rhombohedral ordered LiTa$_{0.5}$Nb$_{0.5}$O$_3$ (11$\bar{2}$0) (R$\bar{3}$), 10.3 Å slab by DFT-PBE => electron affinity (EA) 3.8 eV
β-tin-type InSb (I-4m2), (100) surface, 11.6 Å film by DFT-PBE => workfunction 4.3 eV [lab value: InSb (F-43m): work function 4.77 eV (300 K, photoelectric emission)]
CuBiS2 (Pnma) by DFT-PBEsol => theoretical largest energy gap near the Fermi level 0.462 eV, theoretical ε(lowest unoccupied) − ε(highest occupied) 0.462 eV [lab value: band gap 1.65 eV]
monoclinic CoPtNi$_6$Si$_8$ (cobalt platinum nickel silicide) (Pm) by GFN1-xTB (tight binding) (remark: doubtful: it relaxed to a cell whose proportions differ from the given one's by over 8%) => volume 14 Å³/atom